First-principles data

Sr7Cu44As23 [Fm-3m] was studied in r2SCAN, where its DOS at the Fermi level equals 0.34 per eV per atom.
Within r2SCAN, trigonal As2P2Ti3Zr [No. 156] is found to have a DOS at the Fermi level of 0.36 per eV per atom.